DFT results

We ran r2SCAN on the 99Ru Mössbauer resonance in SrCoRuP₂ in I-4m2, No. 119 and found that its isomer shift at Ru nuclei with respect to a metallic Ru absorber is -0.25 mm/s, its electric quadrupole interaction parameter eQV_zz for ruthenium is 0.20 mm/s, its electric field gradient (EFG) V_zz at ruthenium nuclei is 2.59 ×10²¹ V/m² and its EFG asymmetry parameter η at the Ru site is 0.00. When CeReH₉ in P6₃/mmc, No. 194 is calculated with HSE06, the computed band gap is 0.00 eV. We ran r2SCAN on Fe₅IrAl₆ in Cmmm, No. 65 and found that its unsigned on-site spin magnetic moment (Ir, w/ SOC) is 0.16 μ_B. When Ir₅AuZn₆ in Immm, No. 71 is calculated with r2SCAN, the spectral width of the indefinite-permittivity range is 0.00 eV and the mean interband ε″ (800–2500 nm) is 27. We ran r2SCAN on TiV₂Ru in Immm, No. 71 and found that its absolute value of eQV_zz/h at the vanadium nucleus is 1.43 MHz, its highest V NQR frequency is 0.286 MHz, its electric field gradient (EFG) V_zz at ruthenium nuclei is -5.91 ×10²¹ V/m², its EFG asymmetry parameter η at the Ru site is 0.08, its absolute value of eQV_zz/h at the ruthenium nucleus is 65.7 MHz and its highest Ru NQR frequency is 19.7 MHz. When LaY₂Mg₃RhIr₂ in Amm2, No. 38 is calculated with r2SCAN, the B_0 is 90 GPa. When ordered Zr₀.₂₅Ti₀.₇₅Ru in Pmmm, No. 47 is calculated with r2SCAN, the formation energy from the elements is -0.77 eV per atom. We ran HSE06 on K₂BeSi₄O₁₀ in P2₁/c, No. 14 and found that its computed band gap is 6.57 eV. We ran r2SCAN on Cs₂RbYF₆ in Fm-3m, No. 225 and found that its mean Cs Bader volume is 39.0 Å^3, its mean Rb Bader volume is 24.0 Å^3, its mean Y Bader volume is 12.1 Å^3 and its mean F Bader volume is 18.5 Å^3. When CaAsSe₃ in P1, No. 1 is calculated with r2SCAN+rVV10, the ΔE_hull is 107 meV per atom, the cohesive energy (E_coh) is 3.57 eV per atom and the ρ_calc is 4.44 g/cm³. We ran r2SCAN on MgZrCdTl in Pmmm and found that its volume is 21.5 Å³ per atom. We ran r2SCAN+rVV10 on UIBrF in R3m, No. 160 and found that its magnetisation μ_0M is 0.31 T. When Mo₃Mn in Pm-3n, No. 223 is calculated with r2SCAN, the ⟨q_Bader⟩(Mo) is -0.02 e and the ⟨q_Bader⟩(Mn) is 0.05 e. We ran r2SCAN+U on AcCoRhO₆ in P312, No. 149 and found that its ⟨q_Bader⟩(Co) is 1.59 e, its ⟨q_Bader⟩(Rh) is 1.93 e, its ⟨q_Bader⟩(Ac) is 2.42 e and its ⟨q_Bader⟩(O) is -0.99 e. When HfGeCl₆ in P-31c, No. 163 is calculated with HSE06, the computed band gap is 4.30 eV. When LaCoSi₂ in R-3m, No. 166 is calculated with r2SCAN, the shear elastic modulus is 63.0 GPa, the Young's modulus is 161 GPa, the Poisson's ratio σ is 0.28, the ρ_calc is 5.88 g/cm³, the bulk modulus B is 121 GPa and the universal anisotropy index (5G_V/G_R + K_V/K_R − 6) is 1.5.